Computed values

1. KZn₂BO₃Cl₂ in R32, substitutional S impurity at the Cl site (S_{Cl}), 1 out of 8: GGA-PBE total spin moment per cell 1 μ_B, largest local spin magnetic moment μ_spin 0.827 μ_B